First-principles data

Formula  Case  Method  Remark  Result
CO2 on defective single-layer MoS2 (unsupported), with 1 in 16 S sites of the top S layer vacant  undissociated, 0.72 molecules/nm²  rev-vdW-DF2//r²SCAN+rVV10  not checked against measurements  adsorption energy (negative if bound) -0.17 eV
SiCl4(ads) on Si-terminated t-WSi2(112) (O precoverage = 2.4 nm⁻²)  cell cross-section 1.24 nm^2  optB88-vdW//rev-vdW-DF2  the same calculation in rev-vdW-DF2 missed its lab check on clean surfaces; the layer rearranges into a lower form than its reference  adsorption energy (negative if bound) -0.56 eV; change in adsorption energy from the clean surface (positive if weaker) -0.04 eV
(CH3)2NNH2 on Mo(110) in the presence of preadsorbed EtCp (2.3 ligands/nm²)  cell cross-section 1.75 nm^2  r²SCAN+rVV10//rev-vdW-DF2  the same calculation in rev-vdW-DF2 missed its lab check on clean surfaces  adsorption energy (negative if bound) -1.01 eV
MgCp2 adsorbed on 4H-SiC(0001), with one H on each top Si atom  undissociated, 1.02 molecules/nm²  RPBE-D3//r²SCAN+rVV10  not checked against measurements  adsorption energy (negative if bound) -0.33 eV
CH3 adsorbed on Rh(111) precovered with 1.3 hfac per nm²  1.57 nm² cell, hfac: hexafluoroacetylacetonate  r²SCAN+rVV10//rev-vdW-DF2  the same calculation in rev-vdW-DF2 missed its lab check on clean surfaces; the slab's lower magnetic state isn't used  adsorption energy (negative if bound) -2.24 eV
PtF2/Pt(111)  -  r²SCAN+rVV10//rev-vdW-DF2  the same calculation in rev-vdW-DF2 missed its lab check  adsorption energy (negative if bound) -3.14 eV; formation energy (against Pt(s), HF(g) and H2(g)) 1.51 eV
CH4 adsorbed on Br-terminated Si(100)-(2×1) with one Br per dimer atom  undissociated, 0.85 molecules/nm²  HSE06-D3//r²SCAN+rVV10  not checked against measurements  adsorption energy (negative if bound) -0.13 eV
SiH(CH3)3* on hfac-precovered Ir(111) (1.9 hfac/nm²)  1.61 nm² cell, hfac: hexafluoroacetylacetonate  optB88-vdW//rev-vdW-DF2  the same calculation in rev-vdW-DF2 missed its lab check on clean surfaces  adsorption energy (negative if bound) -0.70 eV
acetic acid adsorbed on fluorinated α-Al2O3(0001), with 5.1 terminal F and 5.1 bridging F per nm²  coverage 0.73 per nm², intact  rev-vdW-DF2//r²SCAN+rVV10  not checked against measurements; a bond of the surface opens  adsorption energy (negative if bound) -1.67 eV
MeOH adsorbed on bare diamond(100), with symmetric dimers (2×1)  coverage 0.99 per nm², intact  RPBE-D3//r²SCAN+rVV10  the same calculation in r2SCAN+rVV10 missed its lab check; at best metastable, as a reacted form is lower in r2SCAN+rVV10  adsorption energy (negative if bound) -0.25 eV
HNMe2 adsorbed on hydroxylated monoclinic ZrO2(-111), with 2.3 terminal OH, 2.3 bridging OH and 2.3 H2O per nm²  undissociated, 0.75 molecules/nm²  ωB97M-V//r²SCAN+rVV10  not checked against measurements  adsorption energy (negative if bound) -1.30 eV
Si2Cl6 adsorbed on Ni-terminated δ-Ni2Si(100) (axes b < a < c) precovered with 3.8 CO per nm²  cell cross-section 1.05 nm^2  optB88-vdW//rev-vdW-DF2  the same calculation in rev-vdW-DF2 missed its lab check on clean surfaces  adsorption energy (negative if bound) -0.90 eV
atomic I on NbSi2(10-12), Si termination, precovered by 9.8 Si per nm²  cell cross-section 1.53 nm^2  r²SCAN+rVV10//rev-vdW-DF2  the same calculation in rev-vdW-DF2 missed its lab check on clean surfaces  adsorption energy (negative if bound) -2.71 eV; change in adsorption energy from the clean surface (positive if weaker) 0.18 eV
adsorbed OH on clean RuO2(110)  undissociated, 0.85 molecules/nm²  rev-vdW-DF2  the same calculation in r2SCAN+rVV10 missed its lab check  adsorption energy (negative if bound) -3.08 eV
SiH2I2 adsorbed on Si-terminated C54-TiSi2(111) precovered with 8.8 Si per nm²  1.36 nm² cell  r²SCAN+rVV10//rev-vdW-DF2  the same calculation in rev-vdW-DF2 missed its lab check on clean surfaces  adsorption energy (negative if bound) -0.54 eV
H2O* on dmpd-precovered Ru(0001) (1.3 dmpd/nm²)  1.59 nm² cell, dmpd: 2,4-dimethylpentadienyl  RPBE//rev-vdW-DF2  the same calculation in rev-vdW-DF2 missed its lab check on clean surfaces  adsorption energy (negative if bound) -0.08 eV